DFT results

Within PET-MAD-S 1.6 (machine-learned potential), PbMgS₂ [No. 123] is found to have a C44 of 25.10 GPa, a ν_VRH of 0.276, a longitudinal wave velocity of the polycrystalline aggregate of 4.537 km s⁻¹, a transverse wave speed c_T in a polycrystalline solid of 2.523 km s⁻¹ and a Debye temperature Θ_D from the average sound velocity of 294.5 K. elemental iron [No. 225] was studied in PBE (remark: doubtful), where its C44 equals 242.1 GPa, its ν_VRH equals 0.247, its longitudinal wave velocity of the polycrystalline aggregate equals 7.609 km s⁻¹, its transverse wave speed c_T in a polycrystalline solid equals 4.409 km s⁻¹ and its Debye temperature Θ_D from the average sound velocity equals 668.4 K. When Fe (Im-3m) is measured, the Poisson's ratio is 0.291 (isotropic-solid value) and the longitudinal speed of sound is 5920 m/s (acoustic wave velocities). When Fe (cubic) is measured, the transverse speed of sound is 3.23 km/s (0 K). When Fe (phase not stated) is measured, the Debye temperature is 453 K (32 to 95 K, calorimetric, heat capacity Debye fit). Within SevenNet-0 (machine-learned potential), Nb₂PbBaO₆ [No. 123] is found to have a C44 of 49.53 GPa. Within MACE-MPA-0 (machine-learned potential), Pd₂Co₂Fe [No. 139] is found to have a C44 of 100.9 GPa, a ν_VRH of 0.345, a longitudinal wave velocity of the polycrystalline aggregate of 4.799 km s⁻¹, a transverse wave speed c_T in a polycrystalline solid of 2.333 km s⁻¹ and a Debye temperature Θ_D from the average sound velocity of 330.2 K. Within PBEsol, Zn₂Cd₂Se₂TeS [No. 156] is found to have a C44 of 16.13 GPa, a ν_VRH of 0.344, a longitudinal wave velocity of the polycrystalline aggregate of 3.829 km s⁻¹, a transverse wave speed c_T in a polycrystalline solid of 1.868 km s⁻¹ and a Debye temperature Θ_D from the average sound velocity of 211.8 K. Within r2SCAN+rVV10, pyrochroite MnH₂O₂ [No. 164] (remark: not the ground state) is found to have a C44 of 28.84 GPa, a largest atomic spin magnetic moment of 4.566 μB and a ν_VRH of 0.256. In the lab, MnH2O2 (P-3m1) shows an ordered moment of 4.9 μB (trigonal, for Mn, 4.2 K). Mg2Ge2N3Cl3 [R3] was studied in PET-OMAD-S (machine-learned potential), where its C44 equals 13.14 GPa and its ν_VRH equals 0.318. Ru4Ir3 [R-3m] was studied in PET-OMat-S (machine-learned potential), where its C44 equals 179.8 GPa, its ν_VRH equals 0.233, its longitudinal wave velocity of the polycrystalline aggregate equals 5.949 km s⁻¹, its transverse wave speed c_T in a polycrystalline solid equals 3.508 km s⁻¹ and its Debye temperature Θ_D from the average sound velocity equals 479.1 K. Ni₃PtCo₃Mn [No. 115] was studied in MACE-MPA-0 (machine-learned potential), where its C44 equals 134.9 GPa, its ν_VRH equals 0.268, its longitudinal wave velocity of the polycrystalline aggregate equals 5.493 km s⁻¹, its transverse wave speed c_T in a polycrystalline solid equals 3.094 km s⁻¹ and its Debye temperature Θ_D from the average sound velocity equals 450.1 K. Within LDA, CdCuMg₂ [No. 225] is found to have a C44 of 54.64 GPa and a ν_VRH of 0.339. Within PET-OMat-S (machine-learned potential), CoMnB₂ [No. 119] is found to have a C44 of 174.3 GPa, a ν_VRH of 0.280, a longitudinal wave velocity of the polycrystalline aggregate of 8.207 km s⁻¹, a transverse wave speed c_T in a polycrystalline solid of 4.535 km s⁻¹ and a Debye temperature Θ_D from the average sound velocity of 751.3 K. Within EAM (force field), FePd [No. 166] is found to have a C44 of 46.02 GPa, a ν_VRH of 0.361, a longitudinal wave velocity of the polycrystalline aggregate of 4.888 km s⁻¹, a transverse wave speed c_T in a polycrystalline solid of 2.282 km s⁻¹ and a Debye temperature Θ_D from the average sound velocity of 323.1 K. Mn₂LaNaO₆ [No. 123] was studied in MACE-MPA-0 (machine-learned potential) (remark: not the ground state), where its C44 equals 67.18 GPa. Within MACE-MPA-0 (machine-learned potential), Hf₂PbBa₃O₉ [No. 123] is found to have a C44 of 71.92 GPa. Ti2CuAl [P4/mmm] was studied in MACE-MPA-0 (machine-learned potential), where its C44 equals 100.6 GPa, its ν_VRH equals 0.308, its longitudinal wave velocity of the polycrystalline aggregate equals 6.031 km s⁻¹, its transverse wave speed c_T in a polycrystalline solid equals 3.174 km s⁻¹ and its Debye temperature Θ_D from the average sound velocity equals 427.2 K. MoTaC₂ [No. 123] was studied in MACE-MPA-0 (machine-learned potential), where its C44 equals 147.8 GPa, its ν_VRH equals 0.292, its longitudinal wave velocity of the polycrystalline aggregate equals 7.396 km s⁻¹, its transverse wave speed c_T in a polycrystalline solid equals 4.006 km s⁻¹ and its Debye temperature Θ_D from the average sound velocity equals 600.8 K. wurtzite indium monoantimonide [No. 186] was studied in PBE (remark: doubtful), where its C44 equals 15.29 GPa, its ν_VRH equals 0.289, its H_V (empirical estimate) equals 2.706 GPa, its longitudinal wave velocity of the polycrystalline aggregate equals 3.350 km s⁻¹, its transverse wave speed c_T in a polycrystalline solid equals 1.825 km s⁻¹ and its Debye temperature Θ_D from the average sound velocity equals 182.7 K. Experimentally, InSb (F-43m) has a longitudinal speed of sound of 3.8 km/s and a transverse speed of sound of 1.91 km/s (293 K). Experimentally, InSb (sphalerite, F-43m) has a Poisson's ratio of 0.27 and a Knoop hardness of 2.2 GPa (25 g load). Experimentally, InSb (zincblende, F-43m) has a Debye temperature of 203 K (300 K). MoHfCN [No. 156] was studied in PET-OMat-S (machine-learned potential), where its C44 equals 137.8 GPa, its ν_VRH equals 0.243, its longitudinal wave velocity of the polycrystalline aggregate equals 6.863 km s⁻¹, its transverse wave speed c_T in a polycrystalline solid equals 4.000 km s⁻¹ and its Debye temperature Θ_D from the average sound velocity equals 590.2 K. Within SevenNet-0 (machine-learned potential), Cd₂Mg₆CN [No. 123] is found to have a C44 of 26.62 GPa, a ν_VRH of 0.326, a longitudinal wave velocity of the polycrystalline aggregate of 5.211 km s⁻¹, a transverse wave speed c_T in a polycrystalline solid of 2.650 km s⁻¹ and a Debye temperature Θ_D from the average sound velocity of 340.4 K. Within PET-MAD-S 1.6 (machine-learned potential), InAl2As3 [P3m1] is found to have a C44 of 29.93 GPa. Within PET-MAD-S 1.6 (machine-learned potential), Al₂NP [No. 115] (keeping the Ga₂NP lattice) is found to have a C44 of 90.14 GPa, a ν_VRH of 0.246, a longitudinal wave velocity of the polycrystalline aggregate of 8.764 km s⁻¹, a transverse wave speed c_T in a polycrystalline solid of 5.088 km s⁻¹ and a Debye temperature Θ_D from the average sound velocity of 676.5 K. AlGa₂LuO₆ [No. 146] was studied in MACE-MPA-0 (machine-learned potential), where its C44 equals 74.09 GPa, its ν_VRH equals 0.305, its longitudinal wave velocity of the polycrystalline aggregate equals 6.380 km s⁻¹, its transverse wave speed c_T in a polycrystalline solid equals 3.381 km s⁻¹ and its Debye temperature Θ_D from the average sound velocity equals 515.1 K. Within MACE-MPA-0+D3(BJ) (machine-learned potential), Zn₃Hg₃STe₅ [No. 156] is found to have a C44 of 12.11 GPa, a ν_VRH of 0.371, a longitudinal wave velocity of the polycrystalline aggregate of 3.060 km s⁻¹, a transverse wave speed c_T in a polycrystalline solid of 1.385 km s⁻¹ and a Debye temperature Θ_D from the average sound velocity of 149.1 K. AlRu₂Mo [No. 225] (keeping the NbRu₂Al lattice) was studied in PBE, where its C44 equals 95.01 GPa, its ν_VRH equals 0.348, its longitudinal wave velocity of the polycrystalline aggregate equals 5.770 km s⁻¹, its transverse wave speed c_T in a polycrystalline solid equals 2.783 km s⁻¹ and its Debye temperature Θ_D from the average sound velocity equals 379.6 K.